DFT results

rev-vdW-DF2 run on CH3CHC(O)CHC* → CH3CC(O)CHC* + H* on Ru(0001) (remark: this method missed its lab check) finished: transition-state energy relative to the adsorbed reactant = 0.75 eV
HSE06 on r²SCAN geometries run on an extra Mg atom in amorphous MgAl2O4, charge +2, mean over cells (remark: not checked against measurements; a learned potential made the glass) finished: ΔE‡ for 10 Å migration from the lowest-energy site = 1.90 eV
transition-state theory on optB88-vdW//r²SCAN+rVV10 run on a-TiO2 slab with 4.1 surface OH per nm², reaction O-H* + Ti(NMe2)4 → O-Ti(NMe2)3* + HNMe2 (Ti(NMe2)4 = tetrakis(dimethylamido)titanium) at a full inhibitor layer of aniline (bound by aniline + OH* → C6H6N* + H2O; 2.7 per nm²), 10 Pa gas pressure, 1.46 nm² cell (remark: not checked against measurements; a surface atom is drawn up, over an unknown barrier; one patch of a glass that a learned potential made; with estimated vibrations) finished: EA (Arrhenius) for volatile product desorption at 250 °C = 1.14 eV, log10 of the desorption rate constant of the gaseous product in s⁻¹ at 250 °C = 7.2
ωB97M-V/C-PCM//B3LYP-D4 run on reaction in which HCl cleaves the Ge–N bond of Ge(OH)3-NH2, a model fragment of an oxidised germanium nitride surface, in an aqueous medium, associative mechanism, 3 additional explicit waters, preformed etchant complex at 1 mol/L (remark: this method missed its lab check) finished: complexation free energy at 25 °C (reactant complex minus separated reactants) = -30.8 kJ mol⁻¹, activation free energy from the separated reactants to the first transition state (Ge–Cl bond formation) at 25 °C = -27.5 kJ mol⁻¹, ΔG(separated reactants → intermediate adduct) at 25 °C = -47.3 kJ mol⁻¹, G(TS2) − G(separated reactants) for the Ge–N bond-breaking step at 25 °C = -12.4 kJ mol⁻¹, G(product complex) − G(separated reactants) at 25 °C = -58.7 kJ mol⁻¹
r²SCAN-D4//ωB97X-D3(BJ) run on gas-phase dissociation ZrCl3(OSiMe3) → ZrCl3 + OSiMe3 (remark: not checked against measurements) finished: bond dissociation energy at 0 K = 5.63 eV
HSE06 ΔSCF on r²SCAN+rVV10 geometries run on hydroxylated monoclinic HfO2(-111), with 2.3 terminal OH and 2.3 bridging OH per nm², C atom (bonded to 3 F and C) of intact adsorbed CF3COOH, coverage 0.76 per nm² (remark: not checked against measurements; at best metastable, as a reacted form is lower; a bond of the surface opens) finished: C 1s CLS vs. the C site with 3 F and one C as bonded neighbors in gas-phase CF3COOH = -2.30 eV
scalar-relativistic r²SCAN run on isolated system of one neutral molybdenum atom and one neutral tellurium atom, lowest-energy electronic solution found, interaction potential in units of the bare nucleus–nucleus Coulomb energy (remark: not checked against measurements) finished: V(r)/[Z₁Z₂e²/(4πε₀r)] at a separation of 2.4 Å = -0.000187
HSE06 on r²SCAN+rVV10 geometries run on P42/nmc-phase Hf0.5Zr0.5O2 whose cation sites are 6.25% Sc and whose O sites are 1.56% vacant, the vacancies compensating the dopant, lattice-matched to the polar phase's (001) plane under 0% biaxial strain, own minimum-energy orientation, cation disorder from a single Hf15Zr15Sc2O63 SQS (remark: not checked against measurements) finished: computed band gap Eg (counting any defect levels) = 5.59 eV
CCSD(T)//ωB97X-D3(BJ) run on gas-phase ion-pair formation e⁻ + SiMeI → SiI⁺ + CH3⁻ + e⁻ (remark: not checked against measurements) finished: thermodynamic threshold (T = 0 K) = 10.12 eV
B2GP-PLYP-D3(BJ)//ωB97X-D3(BJ) run on gas-phase bond fission of SiHFBr yielding SiHF + Br (remark: not checked against measurements) finished: bond dissociation energy at 0 K = 2.71 eV
hybrid DFT (HSE06) run on 4H-CSi, B_Si–V_C pair, ground-state configuration in each charge state (remark: not checked against measurements) finished: charge-state -1 relaxation volume, Fermi level pinned to the valence band edge = -6.7 Å^3, relaxation volume ΔV_rel of the -1 charge state, Fermi energy at the conduction band edge = -7.0 Å^3, linear strain dependence of the formation energy under in-plane biaxial tension on (001), defect charge -1, Fermi level pinned at the valence band edge = 320 meV/%, lowest slope of formation energy vs. tensile strain among defect orientations, uniaxial stress along [100], charge -1, Fermi level at the valence band maximum = 39 meV/%, maximum strain derivative of the defect formation energy over orientations, uniaxial tension along [100], charge state -1, Fermi level at the VBM = 251 meV/%
r²SCAN+rVV10 run on B3-type AlN with Gd at 16.7% cation-site occupancy, relaxed lattice parameters and positions (zero stress), one Al40Gd8N48 SQS, no configurational averaging finished: mean Al charge state from Bader partitioning, positive for electron loss = 2.48 e, mean Gd charge state from Bader partitioning, positive for electron loss = 1.84 e, mean N charge state from Bader partitioning, positive for electron loss = -2.38 e
DFT (r2SCAN) run on a-InGaZnO (In:Ga:Zn = 2:3:1), In atom (bonded to 5 O and 1 H; to 6 O without the defect; 2.19 Å from the defect) at an O vacancy holding one H (charge +1; as H on metal; the missing O was bonded to 1 In and 2 Ga; nearest metals Ga at 1.8 Å, In at 2.2 Å, Ga at 2.9 Å, Ga at 3.4 Å and Ga at 3.6 Å) (remark: not checked against measurements; a learned potential made the glass; includes a lasting rearrangement of the glass; without the cell's charged background, about 0.2 eV higher per unit of positive charge; with the core hole its sign may differ) finished: In 1s binding energy shift without final-state effects, relative to the In average in the defect-free film = -0.09 eV, In 1s binding energy shift without final-state effects, relative to the same atom in the absence of the defect = 0.23 eV
DFT (r2SCAN) run on half-Heusler CuMgSn (remark: not checked against measurements) finished: λe-ph = 0.277, transport electron-phonon coupling constant λtr = 0.259, logarithmically averaged phonon energy ħω_log = 15.7 meV
r²SCAN+rVV10 run on antipolar Pbca phase of Hf0.5Zr0.5O2 with Gd substituted on 6.25% of the cation sites and 1.56% of the O sites vacant for charge compensation, lattice-matched to the polar phase's (001) plane under +3% biaxial strain, own minimum-energy orientation, cation disorder from a single Hf15Zr15Gd2O63 SQS finished: mean Gd charge state from Bader partitioning, positive for electron loss = 2.20 e, mean Hf charge state from Bader partitioning, positive for electron loss = 2.73 e, mean Zr charge state from Bader partitioning, positive for electron loss = 2.68 e, mean O charge state from Bader partitioning, positive for electron loss = -1.36 e
HSE06-D3(BJ)//r²SCAN+rVV10 run on amorphous Al2O3 with 7.2 OH per nm², reaction O-H* + Ta(NMe2)5 → O-Ta(NMe2)4* + HNMe2 (Ta(NMe2)5 = pentakis(dimethylamido)tantalum), 1.11 nm² cell (remark: r2SCAN+rVV10 missed its lab check on barriers; one patch of a glass that a learned potential made; other bonds change too; the slab has a lower form) finished: transition-state energy relative to the separated reactants = -1.37 eV